First-principles data

LaIn, thin (110)-oriented layer, thickness ≈ 14 Å, Cd substituted for the outermost In by HSE06 hybrid DFT → density of electronic states g(E) within roughly 0.2 eV on either side of the Fermi level 0.706 states/eV per atom
monoclinic NbPt6Ni2(100) surface (C2/m, #12), 11.0 Å slab by r²SCAN+rVV10 → density of electronic states g(E) within roughly 0.2 eV on either side of the Fermi level 0.838 states/eV per atom
tetragonal TiCoPtGa(100) surface (I-4m2, #119), 5.8 Å slab by r2SCAN meta-GGA → density of electronic states g(E) within roughly 0.2 eV on either side of the Fermi level 0.890 states/eV per atom
tetragonal TiCo2Al3(110) surface (P4/mmm, #123), 6.0 Å slab by DFT-LDA → density of electronic states g(E) within roughly 0.2 eV on either side of the Fermi level 0.936 states/eV per atom
tetragonal Ta2AuAl(110) surface (P4/mmm, #123), 4.0 Å slab by r2SCAN meta-GGA → density of electronic states g(E) within roughly 0.2 eV on either side of the Fermi level 0.650 states/eV per atom
tetragonal CaRuCoSi2(100) surface (I-4m2, #119), 6.0 Å slab by HSEsol → density of electronic states g(E) within roughly 0.2 eV on either side of the Fermi level 0.444 states/eV per atom
tetragonal Np2Rh2In (P4/mbm, #127) by DFT-LDA → density of electronic states g(E) within roughly 0.2 eV on either side of the Fermi level 2.768 states/eV per atom, spin polarization near the Fermi level 74.71 %, maximum site-projected spin moment 3.048 μ_B
Ti2Rh (I4/mmm), (110) surface, 10.7 Å film by HSE06 hybrid DFT → density of electronic states g(E) within roughly 0.2 eV on either side of the Fermi level 0.640 states/eV per atom
tetragonal Hf2PtSi2 (P4/mbm, #127) by r²SCAN+SOC → density of electronic states g(E) within roughly 0.2 eV on either side of the Fermi level 0.397 states/eV per atom
hexagonal Fe3Si(0001) surface (P63/mmc, #194), 4.1 Å slab by HSEsol → density of electronic states g(E) within roughly 0.2 eV on either side of the Fermi level 0.370 states/eV per atom, spin polarization near the Fermi level -13.69 %, maximum site-projected spin moment 3.019 μ_B
MgZr2Rh (P4mm) by HSE06 hybrid DFT → density of electronic states g(E) within roughly 0.2 eV on either side of the Fermi level 0.351 states/eV per atom, average band velocity magnitude at E_F 5.252 10⁵ m/s
orthorhombic LaYCo2(010) surface (Amm2, #38), 8.0 Å slab by optB86b-vdW → density of electronic states g(E) within roughly 0.2 eV on either side of the Fermi level 1.009 states/eV per atom
Au3CuIn, (100) film, about 8 Å thick (on the ordered crystal's own axes), with Sn for the outermost In by vdW-DF3-opt1 → density of electronic states g(E) within roughly 0.2 eV on either side of the Fermi level 0.412 states/eV per atom
cubic TiMnRuAl(110) surface (F-43m, #216), 6.3 Å slab by DFT (PBEsol) → density of electronic states g(E) within roughly 0.2 eV on either side of the Fermi level 0.912 states/eV per atom, spin polarization near the Fermi level -23.09 %, maximum site-projected spin moment 3.218 μ_B
VIr2 (I41/amd), (101) surface, 3.7 Å film by vdW-DF2 → density of electronic states g(E) within roughly 0.2 eV on either side of the Fermi level 0.893 states/eV per atom, maximum site-projected spin moment 0.000 μ_B
La8Zn (I4/mmm), (110) surface, 7.5 Å film by vdW-DF → density of electronic states g(E) within roughly 0.2 eV on either side of the Fermi level 1.500 states/eV per atom